Computed values

crystal	space group	method	result	measured
niobium(V) fluoride (NbF$_5$)	P4/n, tetragonal	r²SCAN+D3(BJ)	D$_{calc}$ 3.930 g/cm³; mean distance to the closest neighbouring atom 1.869 Å; lattice parameter along the a axis 6.164 Å; c lattice constant 4.179 Å; mean bond length between the Nb site and its 5 nearest neighbours 1.870 Å	NbF5 (monoclinic, C2/m): density 3.54 g/cm³ (calculated from X-ray cell)
PbGe$_3$	P$\bar{4}$m2, tetragonal	r2SCAN	formation energy 0.17 eV/atom	-